compound & symmetry & case & functional & result \\
\hline
WRh2 & Immm & - & r²SCAN & E_f -0.18 eV/atom \\
LuHfTaN4 & Pnma & - & TASK & calculated smallest vertical gap minus fundamental gap at the TASK level 0.08 eV \\
tetragonal MgIn2Te4 & I-4 & - & GGA-PBEsol & average volume per atom 34.5 Å3/atom \\
Ti2RuBe & P4/mmm & (114) surface & r²SCAN & surface energy γ 2.70 J m-2 \\